Computed values

(101) surface of α-cristobalite SiO₂ with OCH₃ at a coverage of 4.9 nm⁻², C atom (in CO; bonded to O, and to O and C of the surface) of reacted CO (turned into C2H3O (with CH3 from the slab, on O)), surface coverage 0.61 nm⁻² / PBEsol ΔSCF on r2SCAN+rVV10 geometries (remark: not checked against measurements; other products may be lower; less sure, as electrons probably drifted into a level that the hole pulls down) / core-level C 1s binding-energy shift (relative to C bonded to O in gaseous CO): -2.78 eV
bare Al(111), C atom (bonded to 3 H and N; one of 8 alike) of intact adsorbed Zr(NMe2)4, coverage 0.91 per nm² / PBEsol ΔSCF on r2SCAN+rVV10 geometries (remark: not checked against measurements) / core-level C 1s binding-energy shift (relative to C bonded to 3 H and N in gaseous Zr(NMe2)4, a mean over 8 such atoms, after adding the adsorbate-free surface's work function): -1.02 eV
bare W(110), C atom (in C11H10Co2O5; bonded to O and Co, and to 3 W of the surface; one of 3 alike) of the adsorbed product of the step CCTBA → CO* + C11H10Co2O5* (CCTBA dissociates at its Co-C bond), coverage 0.88 per nm² / RPBE ΔSCF on r2SCAN+rVV10 geometries (remark: not checked against measurements; the product may have lower forms) / core-level C 1s binding-energy shift (relative to C bonded to O and Co in gaseous CCTBA, a mean over 6 such atoms, after adding the adsorbate-free surface's work function): -3.41 eV
F/Si(100)-(2×1) (1 ML, one F per dimer atom), C atom (bonded to H, 2 C and Zr; one of 5 alike) of intact adsorbed ZrCp(NMe2)3, surface coverage 0.85 nm⁻² / r2SCAN ΔSCF on r2SCAN+rVV10 geometries (remark: not checked against measurements; at best metastable, as a reacted form is lower) / core-level C 1s binding-energy shift (relative to C bonded to H, 2 C and Zr in gaseous ZrCp(NMe2)3): 0.87 eV / initial-state part of the C 1s shift (relative to C bonded to H, 2 C and Zr in gaseous ZrCp(NMe2)3): 1.84 eV / final-state (screening) part of the C 1s shift (relative to C bonded to H, 2 C and Zr in gaseous ZrCp(NMe2)3): -0.97 eV
uncovered (0001) face of ruthenium, C atom (bonded to O and Co, and to 3 Ru of the surface) of intact adsorbed Co(CO)3(NO), surface coverage 0.99 nm⁻² / r2SCAN ΔSCF on r2SCAN+rVV10 geometries (remark: not checked against measurements; partly dissociated, with a bond stretched by over 18%) / core-level C 1s binding-energy shift (relative to C bonded to O and Co in gaseous Co(CO)3(NO), after adding the adsorbate-free surface's work function): -3.38 eV / initial-state part of the C 1s shift (relative to C bonded to O and Co in gaseous Co(CO)3(NO), after adding the adsorbate-free surface's work function): 0.11 eV / final-state (screening) part of the C 1s shift (relative to C bonded to O and Co in gaseous Co(CO)3(NO), after adding the adsorbate-free surface's work function): -3.49 eV
amorphous HfO₂ surface with OH at an areal density of 6.7 nm⁻², C atom (in C12H33HfN4; bonded to 3 H and C; one of 4 alike) of reacted Hf(NEtMe)4 (turned into C12H33HfN4 (with H from the slab, on O)), surface coverage 0.42 nm⁻² / r2SCAN ΔSCF on r2SCAN+rVV10 geometries (remark: not checked against measurements; one small patch, and a learned potential made the glass; other products may be lower) / core-level C 1s binding-energy shift (relative to C bonded to 3 H and C in gaseous Hf(NEtMe)4): -0.75 eV / initial-state part of the C 1s shift (relative to C bonded to 3 H and C in gaseous Hf(NEtMe)4): -0.11 eV / final-state (screening) part of the C 1s shift (relative to C bonded to 3 H and C in gaseous Hf(NEtMe)4): -0.64 eV
Ir(111), with a quarter layer of O in fcc hollows (2×2), C atom (bonded to 3 H and C; C-C 1.53 Å) of intact adsorbed tBuNH2, coverage 0.98 per nm² / r2SCAN ΔSCF on r2SCAN+rVV10 geometries (remark: not checked against measurements; the hole is probably overscreened in this small cell) / core-level C 1s binding-energy shift (relative to C bonded to 3 H and C in gaseous tBuNH2, 1.53 Å from its heavy neighbour, after adding the adsorbate-free surface's work function): 0.24 eV / final-state (screening) part of the C 1s shift (relative to C bonded to 3 H and C in gaseous tBuNH2, 1.53 Å from its heavy neighbour, after adding the adsorbate-free surface's work function): -1.42 eV
bare Mo(110), C atom (in C4H11NSi; bonded to 2 H, N and C, and to Mo of the surface) of reacted SiH3(NEt2) (split into C4H11NSi (on Mo) and 2 × H (on Mo)), coverage 0.89 per nm² / RPBE ΔSCF on r2SCAN+rVV10 geometries (remark: not checked against measurements; other products may be lower) / core-level C 1s binding-energy shift (relative to C bonded to 2 H, N and C in gaseous SiH3(NEt2), after adding the adsorbate-free surface's work function): -0.87 eV
uncovered (0001) face of cobalt, C atom (bonded to H, 2 C and Mo; C-C 1.40 to 1.42 Å, C-Mo 2.35 Å; one of 6 alike) of intact adsorbed Mo(C6H6)2, surface coverage 1.19 nm⁻² / r2SCAN ΔSCF on r2SCAN+rVV10 geometries (remark: not checked against measurements; partly dissociated, with a bond stretched by over 18%) / core-level C 1s binding-energy shift (relative to C bonded to H, 2 C and Mo in gaseous Mo(C6H6)2, after adding the adsorbate-free surface's work function): -0.23 eV / initial-state part of the C 1s shift (relative to C bonded to H, 2 C and Mo in gaseous Mo(C6H6)2, after adding the adsorbate-free surface's work function): 2.18 eV / final-state (screening) part of the C 1s shift (relative to C bonded to H, 2 C and Mo in gaseous Mo(C6H6)2, after adding the adsorbate-free surface's work function): -2.41 eV
OH-terminated m-ZrO₂(-111) (4.5 bridging OH nm⁻²), C atom (in C12H29N3Ta; bonded to N and 3 C) of the adsorbed product of the step O-H* + Ta(NtBu)(NEt2)3 → O-Ta(NtBu)(NEt2)2* + HNEt2, surface coverage 0.75 nm⁻² / PBEsol ΔSCF on r2SCAN+rVV10 geometries (remark: not checked against measurements; the product may have lower forms) / core-level C 1s binding-energy shift (relative to C bonded to N and 3 C in gaseous Ta(NtBu)(NEt2)3): -0.56 eV
pristine β-Ga₂O₃(010), C atom (in C4H12N2Si; bonded to 3 H and N; C-N 1.49 Å; one of 3 alike) of reacted SiH(NMe2)3 (split into C4H12N2Si (on Ga and O), H (on Ga) and C2H6N (on Ga)), surface coverage 0.73 nm⁻² / r2SCAN ΔSCF on r2SCAN+rVV10 geometries (remark: not checked against measurements; the surface is metastable, as it has a lower form; other products may be lower) / core-level C 1s binding-energy shift (relative to C bonded to 3 H and N in gaseous SiH(NMe2)3): 0.29 eV / initial-state part of the C 1s shift (relative to C bonded to 3 H and N in gaseous SiH(NMe2)3): 1.40 eV / final-state (screening) part of the C 1s shift (relative to C bonded to 3 H and N in gaseous SiH(NMe2)3): -1.11 eV
bare NiSi(010), in the setting Pnma, whose b is the shortest axis, C atom (in C4H9S; bonded to 2 H, C and S) of reacted BuSH (split into C4H9S (on Si) and H (on Si)), coverage 0.89 per nm² / RPBE ΔSCF on r2SCAN+rVV10 geometries (remark: not checked against measurements; the thin slab distorts; the surface is metastable, as it has a lower form; other products may be lower) / core-level C 1s binding-energy shift (relative to C bonded to 2 H, C and S in gaseous BuSH, after adding the adsorbate-free surface's work function): -1.83 eV
uncovered (111) face of copper, C atom (in CH3N; bonded to 3 H and N) of the adsorbed product of the step NMe2* → NMe* + CH3* (earlier: NMe2 is adsorbed alone), surface coverage 1.14 nm⁻² / RPBE ΔSCF on r2SCAN+rVV10 geometries (remark: not checked against measurements; the product may have lower forms) / core-level C 1s binding-energy shift (relative to C bonded to 3 H and N in gaseous HNMe2, after adding the adsorbate-free surface's work function): -1.76 eV
hydroxylated wurtzite ZnO(10-10) (OH_t 3.0 nm⁻², OH_br 3.0 nm⁻², H₂O 3.0 nm⁻²), C atom (in C2H6Ga; bonded to 3 H and Ga; one of 2 alike) of the adsorbed product of the step O-H* + GaMe3 → O-GaMe2* + CH4, surface coverage 0.75 nm⁻² / PBEsol ΔSCF on r2SCAN+rVV10 geometries (remark: not checked against measurements; the product may have lower forms) / core-level C 1s binding-energy shift (relative to C bonded to 3 H and Ga in gaseous GaMe3): -1.18 eV
NH-terminated TiN(111) (1 ML of NH on the sites of the next N layer), C atom (bonded to 3 F and C; C-F 1.34 to 1.37 Å, C-C 1.49 Å) of intact adsorbed hexafluoroacetylacetone (enol), surface coverage 1.08 nm⁻² / RPBE ΔSCF on r2SCAN+rVV10 geometries (remark: not checked against measurements; an idealized termination; a bond of the surface opens) / core-level C 1s binding-energy shift (relative to C bonded to 3 F and C in gaseous Hhfac, 1.32, 1.34, 1.35 and 1.54 Å from its heavy neighbours, after adding the adsorbate-free surface's work function): -3.84 eV
distorted form of the adsorbate-free c-TaN(100) surface, C atom (bonded to 3 H and N; one of 10 alike) of intact adsorbed Ta(NMe2)5, surface coverage 0.65 nm⁻² / RPBE ΔSCF on r2SCAN+rVV10 geometries (remark: not checked against measurements; the thin slab distorts; the surface is metastable, as it has a lower form; partly dissociated, with a bond stretched by over 18%; the slab is probably too thin, so it may be 0.4 eV off) / core-level C 1s binding-energy shift (relative to C bonded to 3 H and N in gaseous Ta(NMe2)5, after adding the adsorbate-free surface's work function): -1.41 eV